DFT results

| crystal | case | theory | remark | energy of the transition state relative to the gas-phase reactant [eV] |
|---|---|---|---|---|
| the reaction BH3* → BH2* + H* on Ru(0001) precovered with 3.1 Me-amd per nm² | 1.59 nm² cell, Me-amd: N,N'-dimethylacetamidinate | optB88-vdW//rev-vdW-DF2 | the same calculation in rev-vdW-DF2 missed its lab check on clean surfaces' barriers; any barrier to entering the layer is left out | -2.24 |
| reaction Ir(C2H4)2(Cp)* → Ir(C2H4)(Cp)* + C2H4* on Ir(211) precovered with 4.4 CO per nm² | periodic surface cell of 1.82 square nanometres | r2SCAN+rVV10//rev-vdW-DF2 | the same calculation in rev-vdW-DF2 missed its lab check on clean surfaces' barriers; the barrier may be far too high, as the path may not begin at the reactant's lowest pose; any barrier to entering the layer is left out | -3.33 |
| *ZnI2 → *ZnI + *I over Mo(110) | - | rev-vdW-DF2 | this method missed its lab check | -3.72 |
| the reaction Rh(acac)3* → Rh(acac)2* + acac* on Rh(211) precovered with 11.2 B per nm² | 1.78 nm² cell, acac: acetylacetonate | optB88-vdW//rev-vdW-DF2 | the same calculation in rev-vdW-DF2 missed its lab check on clean surfaces' barriers; DFT didn't follow the whole path | -1.51 |